Computed values

Ag4Al3 (space group I4/mmm), (101) surface, 8.5 Å film by DFT (PBEsol) => calculated bandgap 0.00 eV